First-principles data

Compound  Symmetry  Functional  Result
Cu₃In₃Al₂As₂Se₆  I4̄3m  HSE06 hybrid DFT  calculated energy gap 1.4 eV
FeB-type YPt (210)  -  r2SCAN meta-GGA  WF 3.4 eV